Simulation summary

compound, space group, functional, remark, result
MgCd2Hg2S5, R3m, EV93, -, calculated energy band gap 1.05 eV
PbBiPO6, P312, SevenNet-0 (machine-learned potential), without LO-TO splitting, maximum zone-center phonon frequency (no LO-TO splitting) 672 cm-1